First-principles data

According to MACE-MPA-0 (machine-learned potential), CuPtS2 (space group P-3m1, trigonal) has an E_form of -0.06 eV/atom.